DFT (r2SCAN) predicts that Sc₃Ge₂ (P4/mbm, no. 127) has a unscreened plasma energy of free electrons of 2.97 eV, a least unscreened plasma energy over polarisations of 1.86 eV, a lowest plasmon of 15.74 eV, a sunlight absorbed by an opaque piece of 51 %, a daylight through a 10 nm film of 27 % and a width of hyperbolic range of 0.00 eV.
DFT (r2SCAN) predicts that TaNb₂Ru₅B₂ (P4/mbm, no. 127) has a unscreened plasma energy of free electrons of 2.72 eV, a least unscreened plasma energy over polarisations of 1.21 eV, an interband onset of 0.61 eV, a sunlight absorbed by an opaque piece of 45 %, a daylight through a 10 nm film of 11 % and a width of hyperbolic range of 0.34 eV.
DFT (r2SCAN) predicts that Ca2Au7Ge (P-4m2) has a unscreened plasma energy of free electrons of 4.22 eV, a least unscreened plasma energy over polarisations of 4.04 eV, a lowest plasmon of 9.97 eV, a plasmonic quality −ε1/ε2 at 633 nm of 0.81, a sunlight absorbed by an opaque piece of 34 % and a daylight through a 10 nm film of 39 %.
DFT (r2SCAN) gives La₂MgIr₃Sn₄ (P-4m2, no. 115) a unscreened plasma energy of free electrons of 3.73 eV, a least unscreened plasma energy over polarisations of 1.96 eV, a lowest plasmon of 14.11 eV, a sunlight absorbed by an opaque piece of 45 %, a daylight through a 10 nm film of 36 % and a width of hyperbolic range of 0.00 eV.
DFT (r2SCAN) gives Ba2Pd4InSn (P-3m1) a unscreened plasma energy of free electrons of 4.76 eV, a least unscreened plasma energy over polarisations of 1.05 eV, a lowest plasmon of 9.16 eV, a plasmonic quality −ε1/ε2 at 633 nm of 0.25, a sunlight absorbed by an opaque piece of 41 % and a daylight through a 10 nm film of 47 %.
DFT (r2SCAN) gives Cu5Ge (Cmmm) a unscreened plasma energy of free electrons of 7.78 eV, a least unscreened plasma energy over polarisations of 7.44 eV, a lowest plasmon of 17.34 eV, a plasmonic quality −ε1/ε2 at 633 nm of 1.5, a sunlight absorbed by an opaque piece of 23 % and a daylight through a 10 nm film of 38 %.
DFT (r2SCAN) predicts that HfRu₆P₄ (P-6m2, no. 187) has a unscreened plasma energy of free electrons of 2.84 eV, a least unscreened plasma energy over polarisations of 2.15 eV, a lowest plasmon of 23.65 eV, a sunlight absorbed by an opaque piece of 46 %, a daylight through a 10 nm film of 18 % and a width of hyperbolic range of 0.00 eV.
DFT (r2SCAN) gives Zr2NiSb2 (P63/mmc) a unscreened plasma energy of free electrons of 2.13 eV, a least unscreened plasma energy over polarisations of 1.87 eV, a lowest plasmon of 17.17 eV, a sunlight absorbed by an opaque piece of 48 %, a daylight through a 10 nm film of 25 % and a width of hyperbolic range of 0.00 eV.
DFT (r2SCAN) gives Ca₂NiIn₈ (P4/mmm, no. 123) a unscreened plasma energy of free electrons of 5.42 eV, a least unscreened plasma energy over polarisations of 4.48 eV, a lowest plasmon of 11.76 eV, a plasmonic quality −ε1/ε2 at 633 nm of 0.93, a sunlight absorbed by an opaque piece of 24 % and a daylight through a 10 nm film of 18 %.
DFT (r2SCAN) gives Ta₄Nb₅Pd (P4/mmm, no. 123) a unscreened plasma energy of free electrons of 5.77 eV, a least unscreened plasma energy over polarisations of 4.56 eV, a lowest plasmon of 13.62 eV, a plasmonic quality −ε1/ε2 at 633 nm of 0.49, a sunlight absorbed by an opaque piece of 32 % and a daylight through a 10 nm film of 24 %.
DFT (r2SCAN) gives SrRh₆Si₄ (P-6m2, no. 187) a unscreened plasma energy of free electrons of 3.32 eV, a least unscreened plasma energy over polarisations of 3.26 eV, a lowest plasmon of 18.41 eV, a sunlight absorbed by an opaque piece of 45 %, a daylight through a 10 nm film of 21 % and a width of hyperbolic range of 0.00 eV.
DFT (r2SCAN) gives La₃Zn₂Al₉ (Immm, no. 71) a unscreened plasma energy of free electrons of 3.63 eV, a least unscreened plasma energy over polarisations of 3.43 eV, a lowest plasmon of 13.56 eV, a plasmonic quality −ε1/ε2 at 633 nm of 0.13, a sunlight absorbed by an opaque piece of 35 % and a daylight through a 10 nm film of 16 %.